Calculated properties

A neutral Rh-on-Sb antisite (4-fold site) in Sr2Rh4GeSb3 in P-4m2 (30-atom cell) was studied in r2SCAN+SOC, where its density of states within about 0.4 eV of the Fermi level equals 0.627 states/eV per atom.
The (11-20) face of O3-sodium cobalt oxide in R-3m (t_film = 5.8 Å) was studied in LDA+U, where its electron affinity equals 4.74 eV.
Within DFT (PBEsol), Sr4CdInSi2 in Pmm2 is found to have a density of states within about 0.4 eV of the Fermi level of 0.619 states/eV per atom.
Within rVV10, ZrTiSnS6 in R3 is found to have a bulk modulus of 36 GPa.
A P(Te) center in Sc3Sb2Te in P63/mmc (1/6 substitution) was studied in rev-vdW-DF2, where its density of states within about 0.4 eV of the Fermi level equals 0.412 states/eV per atom.
A Va(Sn)[0] center (site 1 of 2) in PbSn2S3 in P-1 (36-atom cell, chemical potentials of the pure elements) was studied in PET-MAD-S 1.6 (machine-learned potential), where its defect formation energy equals 1.94 eV.
A N(C) center (site 2 of 3) in NbSi4C5 in I-4m2 (1/25 substitution) was studied in GFN1-xTB (tight binding), where its density of states within about 0.4 eV of the Fermi level equals 0.360 states/eV per atom.
NaLiO2 in Cmcm was studied in DFT (PBEsol) (remark: doubtful: the cell and its end members may not have kept one structure), where its energy of mixing from LiO and NaO in the P63/mmc structure equals 86.40 meV/atom.
Within DFT (PBEsol), the (100) surface of CaAuInGa in C2/m (5.2 Å film) is found to have a work function of 3.26 eV.
A free-standing 2D crystal of LuHCl was studied in DFT (PBEsol), where its work function equals 3.31 eV.
SrCa3Ge2 in Pmc21 was studied in HSEsol+SOC, where its computed smallest direct gap equals 0.789 eV.
A Va(Cu)[0] center (9-fold site) in Hf3Cu4Si2 in P-62m (simulation box of 27 atoms) was studied in SOGGA11, where its density of states within about 0.4 eV of the Fermi level equals 0.366 states/eV per atom.
The (11-20) face of SrIrNiZn in R3m (t_film = 8.4 Å) was studied in GAM (remark: doubtful: it includes the strain energy of another functional's geometry), where its surface energy equals 1.03 J/m².
The (1 0 0) face of Ag2AuVS4 in I-42m (t_film = 13.8 Å) was studied in hybrid DFT (HSE06), where its computed smallest direct gap equals 0.684 eV.
Within DFT (LDA), Sc2In3AlN6 in P31m (remark: doubtful: it includes the strain energy of another functional's geometry) is found to have an energy of formation of -0.97 eV per atom.
Within DFT (r2SCAN), BaAg3Sb2 in C2/m is found to have a density of states within about 0.4 eV of the Fermi level of 0.222 states/eV per atom.